DFT results

* borophosphosilicate glass with three B and two P to 14 Si (modelled as Si28B6P4O75), reaction B-O + H2S → B-SH + H-O of one molecule with one B-O bond, at one 1.37 Å bond picked for a low transition state, with the attacked B bonded to 3 O, and the leaving O to 1 B and 1 Si at an angle of 118° to the bond: r2SCAN on r2SCAN+rVV10 geometries (remark: the same calculation in r2SCAN+rVV10 missed its lab check on reaction energies; the glass is a bond-switching model; the attacked bond doesn't fully break) overall reaction energy from the free gas molecule and guest-free glass to the product (negative if downhill) 1.06 eV
* reaction cyclo[C(CH3)CH2CH2CHCH]* → MeCpH* + H* on Al-terminated D023-ZrAl3(110), MeCpH: 1-methylcyclopentadiene: optB88-vdW//rev-vdW-DF2 (remark: not checked against measurements) reaction energy with each species adsorbed separately 0.30 eV